* fcc Cu Σ13 (320)[001] symmetric tilt grain boundary containing Co, substituting for Cu 1.3 Å from the boundary plane, one solute atom per 0.69 nm²: DFT (r2SCAN) (remark: this method missed its lab check) segregation energy from a substitutional site in bulk Cu (negative if bound) 0.02 eV